Simulation summary

| Crystal | Symmetry | Case | Method | Remark | Result |
|---|---|---|---|---|---|
| the reaction CO* → C* + O* on Si-terminated NbSi2(10-12) precovered with 13.7 Si per nm² | - | 1.53 nm² cell | harmonic transition-state theory on RPBE//rev-vdW-DF2 | the surface itself rearranges; the layer has a lower arrangement that the search missed | lg(k_fwd/s⁻¹) at 200 °C 4.8; lg(k_fwd/s⁻¹) at 300 °C 6.3; lg(k_fwd/s⁻¹) at 400 °C 7.3 |
| monoclinic HfO2 | P21/c | tungsten at the hafnium position neighboring silicon at the hafnium position, charge 0, spin 1, about C1 symmetry, nucleus: W with 7 O at 2.03 to 2.36 Å, part of the defect and with the most spin | hybrid DFT (HSE06) | - | N↑ − N↓ in the atom's Voronoi cell 1.530 electrons; PAW-sphere s spin population of the atom 0.088 electrons; p-orbital spin population in the atom's PAW sphere 0.005 electrons; d-orbital spin population in the atom's PAW sphere 1.438 electrons; f-electron spin density integrated over the atomic PAW sphere 0.001 electrons |
| amorphous In-Ga-Zn oxide (In:Ga:Zn = 3:1:1) | - | Zn atom (neighbours O at 1.90, 1.92 and 2.04 Å; H at 1.76 Å; nearest metal In at 3.03 Å; 1.71 Å from the defect) at an O vacancy holding one H (charge +1; as H on metal; the missing O was bonded to 2 In and 2 Zn; nearest metals Zn at 1.7 Å, Zn at 1.8 Å, In at 2.5 Å, In at 2.7 Å and Zn at 3.6 Å) | LAK on r2SCAN geometries | such values missed their lab check; a learned potential made the glass | ⁶⁷Zn NMR quadrupolar coupling parameter C_Q -22.7 MHz; quadrupole asymmetry parameter η 0.80 |
| amorphous GeS2 | - | one HCl molecule, at one cell's bottleneck, centred 2.56 Å from the nearest atom of the undisturbed glass, closest contact H to S 1.97 Å | r2SCAN+rVV10 | not checked against measurements; a learned potential made the glass; for the intact gas, which may also react with the glass | activation energy for permeation, from the gas phase to the top of the easiest path through the glass 0.58 eV; ETS − E_min for diffusion (TS: highest point of the easiest path through the glass, min: lowest-energy site) 1.03 eV; zero-point energy correction to the permeation barrier 0.04 eV |
| coherent, periodic multilayer of rock-salt-type MgO and ZnO with layers parallel to (110) | - | 2 and 1 cation planes in turn, stress-free, space group Immm | r2SCAN+rVV10 | not checked against measurements | mean distance between magnesium and its coordinating neighbours 2.097 Å; shortest Mg bond length 2.085 Å; effective coordination number (ECoN) of Mg 6; maximum Mg displacement from the ideal position 0.01 Å; mean distance between zinc and its coordinating neighbours 2.124 Å; shortest Zn bond length 2.104 Å |
| the reaction Cu(hfac)(vtms)* → Cu(CF3C(O)CC(CF3)O)(vtms)* + H* on Al-terminated θ-CuAl2(001) precovered with 1.6 CH3CH(CH2)CH3 per nm² | - | 1.83 nm² cell, hfac: hexafluoroacetylacetonate, vtms: vinyltrimethylsilane, SiC5H12 | harmonic transition-state theory on r2SCAN+rVV10//rev-vdW-DF2 | the same calculation in rev-vdW-DF2 missed its lab check on clean surfaces' barriers; the layer has a lower arrangement that the search missed; may be too fast, as any rise to the separated fragments isn't counted | lg(k_fwd/s⁻¹) at 200 °C -10.8; lg(k_fwd/s⁻¹) at 300 °C -6.6; lg(k_fwd/s⁻¹) at 400 °C -3.6; log10 of the probability of reaction per impinging gas molecule at 300 °C, provided the layer does not block it 0.0 |
| fluorinated bixbyite Y2O3(111), with 9.3 F per nm² | - | etch step *YF3 + *O + HF(g) + H2O(g) → *YF3-F + *O-H + H2O(g) (HF splitting its H-F bond over YF3 and O, with H2O as the proton's relay), 1.94 nm² cell | RPBE//r2SCAN+rVV10 | not checked against measurements; a better way to the gas may need less; the surface has many forms, and lower ones may exist | energy required to desorb the volatile reaction product 0.19 eV |
| amorphous In2O3 | - | In atom (bonded to 6 O; 2.84 Å from the defect) at two interstitial H from a split H2 (charge 0; as one H on metal and a hydroxyl; the metals nearest to either H are In at 1.7 Å, In at 2.7 Å, In at 2.8 Å, In at 2.9 Å and In at 3.2 Å) | DFT (r2SCAN) | such values missed their lab check, which had only other elements; a learned potential made the glass; includes a lasting rearrangement of the glass | ¹¹⁵In NMR quadrupolar coupling parameter C_Q -284 MHz; quadrupole asymmetry parameter η 0.38 |
| NbAl3 | I4/mmm | Zn on Al's site, the lowest of the inequivalent sites | DFT (r2SCAN) | - | Bader charge on Zn -0.46 e; μ(Zn) 0 Bohr magnetons; trace of the relaxation volume tensor 0.0 Å3; shortest zinc-niobium distance 2.73 Å; shortest zinc-aluminum distance 2.86 Å |
| MoBr4* dissociation to MoBr3* + Br* on the (112) face of Si-terminated tetragonal MoSi2 carrying 4.0 N(CH3)2 per nm² | - | 1.24 nm² cell | harmonic transition-state theory on optB88-vdW//rev-vdW-DF2 | the same calculation in rev-vdW-DF2 missed its lab check on clean surfaces' barriers; an adsorbed state may be short-lived; the surface itself rearranges; the layer rearranges into a higher form than its reference, and a lower one may exist; the path may rise further; only an estimate, as no saddle converged; may be too fast, as any rise to the separated fragments isn't counted | lg(k_fwd/s⁻¹) at 200 °C -3.3; lg(k_fwd/s⁻¹) at 300 °C -1.0; lg(k_fwd/s⁻¹) at 400 °C 0.5 |
| sigma-5 (310)[001] symmetric tilt grain boundary in fcc Cu with V impurity | - | one solute atom per 0.81 nm² | RPBE | only its sign in r2SCAN was checked against measurements | change in ideal work of separation per segregant atom, Rice-Wang thermodynamic model, segregant at its most favourable site on either fracture surface (negative if embrittling) 0.30 eV |
| ferroelectric Pca2_1 Hf0.5Zr0.5O2(001) film sandwiched between N-terminated TiN(111) electrodes under short-circuit conditions | - | 6 cation planes thick, ordered alloy, rock-salt TiN strained to fit the film, abrupt single-domain model, polarization counted from cubic fluorite | r2SCAN+rVV10 | not checked against measurements; rough, as the film has no bulk-like middle; an electrode reconstructed | out-of-plane zero-field polarization of the structure at the film center, relative to cubic fluorite 71.0 μC/cm2; mid-film strain along the film normal, referenced to bulk with identical in-plane lattice constants -1.8 % |